Calculated properties

Compound & Symmetry & Case & Functional & Remark & γ$_{surf}$ [J/m^2] \\
\hline
NaAlO2 & P41212 & (201) surface & DFT (r2SCAN) & may be polar & 1.6 \\
Ge5Si3 & P-43m & (310) surface & DFT (r2SCAN) & - & 1.3 \\
BiIn(BO3)2 & R-3 & (11-20) surface & DFT (r2SCAN) & - & 0.8 \\
Ca$_{2}$MgPd$_{13}$Si$_{2}$ & No. 160 & (01$\bar{1}$2) facet & DFT (r2SCAN) & - & 1.3 \\
NaY$_{2}$Al$_{7}$C$_{7}$ & No. 160 & (01$\bar{1}$2) facet & DFT (r2SCAN) & perhaps lowered by a distortion & 1.7 \\
KHf$_{4}$Nb$_{2}$N$_{9}$ & No. 5 & (11$\bar{2}$) facet & DFT (r2SCAN) & - & 1.4 \\
ordered Rb$_{0.5}$K$_{0.25}$Na$_{0.25}$CaI$_{3}$ & No. 12 & (001) facet & r²SCAN+rVV10 & - & 0.2 \\
Be$_{3}$Ta$_{2}$N$_{4}$ & No. 194 & (0001) facet & DFT (r2SCAN) & - & 1.4 \\
Cu$_{2}$HgGeSe$_{2}$S$_{2}$ & No. 5 & (110) facet & DFT (r2SCAN) & - & 0.4 \\
Ti$_{3}$Ru$_{6}$AlGe$_{2}$ & No. 71 & (011) facet & DFT (r2SCAN) & - & 2.8 \\
ordered Sr$_{0.25}$Ca$_{0.75}$TiO$_{3}$ & No. 6 & (121) facet & DFT (r2SCAN) & - & 1.2 \\
Sc$_{6}$FePd$_{2}$ & No. 189 & (11$\bar{2}$0) facet & DFT (r2SCAN) & - & 1.2 \\
K$_{19}$BaO(CN$_{2}$)$_{8}$F$_{3}$ & No. 5 & (20$\bar{1}$) facet & r²SCAN+rVV10 & - & 0.4 \\
GaSbTe & Pnma & (301) surface & DFT (r2SCAN) & perhaps lowered by a distortion & 0.1 \\
TlAcW2O8 & I-4 & (101) surface & DFT (r2SCAN) & - & 0.6 \\
Cs$_{6}$NaPb$_{5}$Br$_{18}$ & No. 2 & (001) facet & r²SCAN+rVV10 & - & 0.2 \\
Rb$_{2}$PbTe$_{2}$ & No. 72 & (211) facet & DFT (r2SCAN) & - & 0.1 \\
Li2H3IO6 & P63 & (21-30) surface & r²SCAN+rVV10 & perhaps lowered by a distortion & 0.6 \\
dehydroxylated pyrophyllite (Al$_{2}$Si$_{4}$O$_{11}$) & - & (001) facet & r²SCAN+D4 & - & 0.1 \\
LiSbS$_{2}$ & No. 12 & (001) facet & r²SCAN+D4 & - & 0.2 \\
Zr4CuAl7 & P2/m & (011) surface & DFT (r2SCAN) & - & 1.8 \\
VOs & No. 221 & (211) facet & DFT (r2SCAN) & - & 3.1 \\
TiReB3 & Cmcm & (101) surface & DFT (PBEsol) & - & 2.8 \\
Hf$_{2}$W$_{3}$Ru & No. 166 & (11$\bar{2}$3) facet & DFT (r2SCAN) & - & 3.0 \\